Within r2SCAN on HSE06 geometries, a P_Ga center in GaAs (gallium arsenide) (charge +1, spin 1/2, about C3v symmetry, nucleus: As with 1 P at 2.42 Å and 3 Ga at 2.50 Å, 3.96 Å from the atom with the most spin) is found to have an arsenic-75 quadrupolar coupling constant CQ of 148 MHz and a net unpaired spin inside the atomic Voronoi polyhedron of 0.084 electrons.
Within HSE06 on r2SCAN+rVV10 geometries, monoclinic (P21/c) HfO2 with Sb on 18.8% of the cation sites and compensating vacancies on 4.69% of the O sites (stress-free, one quasi-random Hf26Sb6O61 cell) (remark: not checked against measurements) is found to have an energy relative to the polar orthorhombic Pca2_1 phase of -27.0 meV per formula unit.
SF6 adsorbed on bare amorphous InGaZnO4 (coverage 0.86 per nm², intact) was studied in r2SCAN+rVV10 (remark: not checked against measurements; one small patch, and a learned potential made the glass), where its Ead (negative values indicate attraction to the surface) equals -0.49 eV.
Within GGA-PBEsol, Hf on Mo's site at the ⟨100⟩ edge dislocation in Mo (space group Im-3m) (Burgers vector ⟨100⟩, line along ⟨011⟩, glide plane (011), one defect per 8.9 Å of line) (remark: the same calculation in r2SCAN missed its lab check in other metals) is found to have an Eb to the dislocation, positive if attractive of 0.92 eV.
Within r2SCAN+rVV10, decohesion between adjacent (0001) planes in hexagonal C (carbon) (space group P6_3/mmc) (graphite-type, cleavage between atomic planes with spacing d = 3.33 Å) is found to have a decohesion energy without relaxation at a separation of 0.15 Å beyond the equilibrium interplanar spacing of 0.011 J m⁻², a decohesion energy without relaxation at a separation of 0.3 Å beyond the equilibrium interplanar spacing of 0.038 J m⁻², a decohesion energy without relaxation at a separation of 0.45 Å beyond the equilibrium interplanar spacing of 0.073 J m⁻², a decohesion energy without relaxation at a separation of 0.52 Å beyond the equilibrium interplanar spacing of 0.090 J m⁻², a decohesion energy without relaxation at a separation of 0.6 Å beyond the equilibrium interplanar spacing of 0.109 J m⁻² and a decohesion energy without relaxation at a separation of 0.8 Å beyond the equilibrium interplanar spacing of 0.155 J m⁻².
a Si dangling bond (backed by three O) near the interface of SiO2 on Si(110) (4.3 Å into the amorphous SiO2 from interface 2, total charge 0, reaction: Si• + H2 → Si-H + H) was studied in r2SCAN+rVV10 (remark: one path at one site in one model; the reactants have a lower arrangement; the products have a lower arrangement; the same calculation in HSE06 missed its lab check), where its energy of the final state relative to the initial state equals 0.17 eV.
a shorted capacitor of wurtzite AlN (0001) between Ti-ended TiN(111) electrodes (12 cation planes thick, rock-salt TiN strained to fit the film, abrupt single-domain model) was studied in LDA on r2SCAN+rVV10 geometries (remark: the same calculation in HSE06 missed its lab check; sensitive to spin), where its electron injection barrier at the electrode from which the polarization points away equals 1.93 eV, its electron barrier Φe at the interface with positive bound polarization charge equals 2.19 eV, its hole barrier height for polarization directed away from the interface equals 2.40 eV and its hole injection barrier at the electrode to which the polarization points equals 2.14 eV.
gaseous HfHCl (name: chlorohydridohafnium) was studied in ωB97M-V//ωB97X-D3(BJ) (remark: not checked against measurements; spin-contaminated), where its IP_vert equals 7.68 eV, its adiabatic ionization potential equals 7.27 eV, its vertical electron affinity (VEA) equals 0.72 eV, its electron affinity (adiabatic) equals 0.94 eV and its vertical detachment energy (VDE) of the anion equals 1.10 eV.
Within rev-vdW-DF2, Ru(Me-amd)2(CO)2 adsorbed on Ru/Si-terminated CsCl-type RuSi(110) (Me-amd: N,N'-dimethylacetamidinate) is found to have a d_max(Ru-N) within the adsorbate of 2.14 Å, a d_max(C-N) within the adsorbate of 1.44 Å, an intra-adsorbate C–C bond length of 1.49 Å, a C-H bond length of the adsorbed species of 1.16 Å, a Ru-C bond length of the adsorbed species of 1.86 Å and a C-O bond length of the adsorbed species of 1.16 Å.
atomic Cl adsorbed on bare α-quartz SiO2(0001), closed by siloxane bridges (0.70/nm² coverage) was studied in rev-vdW-DF2//r2SCAN+rVV10 (remark: not checked against measurements), where its Ead (negative values indicate attraction to the surface) equals -0.24 eV and its adsorption energy per half Cl2 molecule consumed, free Cl2 as reference equals 1.17 eV.
Within PBE0-D3(BJ)//ωB97X-D3(BJ), the reactant-side complex (gas-phase insertion, NbI5 + SiH2 → Nb(SiH2I)I4) (in the singlet electronic state) (remark: not checked against measurements) is found to have a 298 K enthalpy referenced to the isolated reactants of -150.5 kJ/mol.
Within HSE06 on r2SCAN geometries, bismuth-doped SiGe (F-43m) with a dopant concentration of 3.7×10²⁰ atoms/cm³ (1.56% of the germanium replaced) (ordered alloy, periodically repeated neutral dopants, lattice constants fixed at the undoped r2SCAN values, no SOC) (remark: not checked against measurements) is found to have an rms electron–defect scattering matrix element of the dopant multiplied by supercell volume Ω, for q = 0.57 Å⁻¹ at 0.04 eV from the conduction band edge of 34 eV Å³.
iodine transfer from adsorbed SiBr2I to the Si-terminated (10-11) surface of hexagonal MoSi2 to form adsorbed SiBr2 was studied in rev-vdW-DF2 (remark: not checked against measurements; the surface itself rearranges), where its energy of reaction with all species adsorbed separately equals -0.83 eV.
the gas-phase reaction CF2CCHC(CF2)OH → CF2CCHC(CF2)O + H was studied in rev-vdW-DF2//PBE0-D3(BJ), where its ΔHr(T = 298 K) equals 333.4 kJ/mol.
The O_C–B_C center in 4H-silicon carbide (space group P6_3mc) (4H, q = -1, C site (4 × Si at 1.89 Å)) was studied in r²SCAN, where its Si Bader charge (one atom, 1.6 Å from the defect center) equals 1.87 e, its q_Bader(Si) averaged over 2 atoms 2.3 Å from the defect center equals 2.85 e, its q_Bader(Si) averaged over 2 atoms 2.4 Å from the defect center equals 2.53 e, its q_Bader(C) averaged over 2 atoms 2.5 Å from the defect center equals -2.76 e, its Si Bader charge (one atom, 2.9 Å from the defect center) equals 2.74 e and its q_Bader(C) averaged over 2 atoms 3.1 Å from the defect center equals -2.75 e.
Within r²SCAN, C on O's site in a stack of amorphous Al2O3 between Mo(110) electrodes with 6.2 more O per nm² (8.9 Å from the electrode's outer plane at interface 1, in the amorphous Al2O3, at a site bonded to 3 Al, 8.9×10¹³ per cm²) (remark: one site in one model) is found to have a formal charge state of the defect at the electrode's EF of -1 e, an electrons donated by the defect to the electrode (Bader) of -0.45, a Bader charge of the C atom of -2.31 e and a nearest-neighbour distance of the C atom (C–Al) of 1.84 Å.
the ionizing electron–HfF4(NH3) collision producing HfF4 + NH3⁺ + 2e in the gas phase was studied in B2GP-PLYP-D3(BJ)//ωB97X-D3(BJ) (remark: not checked against measurements), where its thermochemical threshold Eth(0 K) equals 11.11 eV.
Within a collision-limit estimate on ωB97M(2)//PBE0-D3(BJ) with Lindemann falloff, the gas-phase reaction HfI4 → HfI3 + I (remark: not checked against measurements) is found to have a common logarithm of an upper bound to k in s⁻¹ at 300 °C, N2 bath gas at 100 Pa of -16.1.
Within transition-state theory on r2SCAN+rVV10, HfI4 adsorbed on a full inhibitor layer of butanethiol (bound by BuSH → C4H9* + S* + ½ H2; 2.7 per nm²) on pristine W(110) (1.48 nm² periodic slab model) (remark: not checked against measurements; with estimated vibrations) is found to have an Arrhenius E_des for intact molecular desorption at 250 °C of 0.61 eV, a log₁₀ of the Arrhenius prefactor for desorption of the intact molecule, in s⁻¹, at 250 °C of 18.0, a base-10 logarithm of the rate constant for desorption of the intact molecule in s⁻¹ at 150 °C of 10.7, a base-10 logarithm of the rate constant for desorption of the intact molecule in s⁻¹ at 250 °C of 12.1 and a base-10 logarithm of the rate constant for desorption of the intact molecule in s⁻¹ at 350 °C of 13.1.
Within HSE, tetragonal (P42/nmc) ZrO2 doped with Ta on 12.5% of the cation sites and charge-compensating vacancies on 3.12% of the cation sites (zero stress, one Zr27Ta4O64 special quasirandom structure (SQS)) (remark: not checked against measurements; the tetragonal cell is distorted, and is tetragonal only on average) is found to have a pseudocubic short-axis length of 5.069 Å, a second-longest pseudocubic lattice parameter of 5.074 Å and a maximum pseudocubic lattice parameter of 5.212 Å.
Within RPBE, Al substituting for Co at the coincidence interface of Si-terminated CoSi2(111) with β-Si3N4(0001) (one solute atom per 0.49 nm², matched at 4:1 surface cells, rotated by 0°, Si3N4 strained by -1.2% and -1.2%) (remark: the same calculation in r2SCAN missed its lab check; an idealized interface, with no sites tried inside the Si3N4; the fracture surfaces are metastable) is found to have a change in ideal work of separation per segregant atom, Rice-Wang thermodynamic model, segregant on the CoSi2 fracture surface (negative if embrittling) of -0.37 eV.
gaseous CH3C(CH2)NC(CH3)NCCH2 (10 Pa in 100 Pa N2) was studied in unimolecular rate theory on PBE0-D3(BJ) (remark: the same calculation in ωB97M-V missed its lab check on main-group rates; faster routes may be missing), where its upper-limit log10 k_tot (k_tot in s⁻¹), single-step unimolecular dissociation, all channels, 100 °C equals -14.1, its upper-limit log10 k_tot (k_tot in s⁻¹), single-step unimolecular dissociation, all channels, 200 °C equals -6.9, its upper-limit log10 k_tot (k_tot in s⁻¹), single-step unimolecular dissociation, all channels, 300 °C equals -2.3, its upper-limit log10 k_tot (k_tot in s⁻¹), single-step unimolecular dissociation, all channels, 400 °C equals 1.0 and its lower bound on the temperature at which the total one-step unimolecular decomposition rate reaches 0.01 s⁻¹ equals 305 °C.
A Si dangling bond (backed by two N and one O) with B in place of the Si (charge 0; 1.6 Å into the amorphous Si4O5N2 from the interface; nearest its centre are B at 0.0 Å, O at 1.4 Å and N at 1.5 Å) in a stack of Si4O5N2/Si(001) was studied in PBEsol on HSE06 geometries (remark: atoms' shifts narrowly missed their lab check; one small model of the interface), where its defect-induced initial-state ΔEB(O 1s) for one atom at a distance of 1.4 Å from the defect center equals 0.37 eV, its initial-state N 1s core-level shift (CLS) in binding energy due to the defect for a single atom at 1.5 Å from its centre (lower in value of 2 inequivalent sites there) equals -0.05 eV, its defect-induced N 1s core-level binding energy shift (initial-state approximation, single atom at 1.5 Å from the defect centre, higher-valued of 2 groups there) equals 0.08 eV, its initial-state Si 2p core-level shift (CLS) in binding energy due to the defect for a single atom at 2.6 Å from its centre (lower in value of 2 inequivalent sites there) equals -0.02 eV, its defect-induced Si 2p core-level binding energy shift (initial-state approximation, single atom at 2.6 Å from the defect centre, higher-valued of 2 groups there) equals 0.05 eV and its defect-induced initial-state ΔEB(N 1s) for one atom at a distance of 2.7 Å from the defect center equals 0.01 eV.
Within RPBE//r2SCAN+rVV10, the removal of one surface atom as HfBr4(g) on initially bare amorphous HfO2, after replacing 2.5 O per nm² by 2 Br each (1.20 nm² cell) (remark: not checked against measurements; a rebuilt layer, which a real surface needn't reach; an upper bound; one patch of a glass that a learned potential made) is found to have a ΔE_rem (minimum over sites found, any ligands supplied by the surface) of 2.60 eV.